| Formula | Symmetry | Method | Remark | Formation energy [eV atom⁻¹] | lab value |
|---|---|---|---|---|---|
| orthorhombic titanium orthosilicate | F222, No. 22 | DFT (PBEsol) | - | -2.83 | - |
| trigonal Se3TeWZr | P3m1, No. 156 | PBE+D3(BJ) | - | -0.68 | - |
| tetragonal AgNi2O4Sb | P4/nmm, No. 129 | PBE+U | - | -1.06 | - |
| tetragonal chromic arsenate | I-4, No. 82 | DFT (r2SCAN) | - | -1.49 | CrAsO4 (phase not stated): formation enthalpy = -1062.1 kJ/mol (298.15 K) |
| high-temperature hexagonal caesium copper trichloride | P63/mmc, No. 194 | DFT (PBE) | - | -1.15 | - |
| anti-Ruddlesden–Popper Ca4As2O | I4/mmm | DFT (PBE) | doubtful: it includes the strain energy of another functional's geometry | -1.71 | - |
| hexagonal CsInO2 | P63/mmc, No. 194 | DFT (PBE) | doubtful: it includes the strain energy of another functional's geometry | -1.56 | - |
| orthorhombic PbSc2Te4 | Pnma, No. 62 | PET-OMAD-S (machine-learned potential) | - | -0.96 | - |
| rhombohedral ordered Na0.5Li0.5NbO3 | R3, No. 146 | DFT (r2SCAN) | - | -2.81 | - |
| orthorhombic ordered Ti0.75Zr0.25O2 | Cmmm, No. 65 | DFT (PBEsol) | - | -3.04 | - |
| cubic Ba2O6SiTi | Fm-3m, No. 225 | r2SCAN+D3(BJ) | - | -3.19 | - |
| cubic dimagnesium silicate | Fd-3m, No. 227 | MACE-MPA-0 (machine-learned potential) | - | -2.89 | formation enthalpy = -2133 kJ/mol, or -3.1584 eV/atom (γ, 298 K) |
| La4TiCAs4 | P-6m2 | DFT (PBE) | doubtful: it includes the strain energy of another functional's geometry | -0.69 | - |
| PbGe2SiTe5 | P3m1 | rev-vdW-DF2 | - | -0.06 | - |
| monoclinic ordered Al2Se1.5Te1.5 | P2/m, No. 10 | PBE+D3(BJ) | - | -0.52 | - |
| monoclinic Ni2O8Se3 | C2/c, No. 15 | PBE+U | - | -1.27 | - |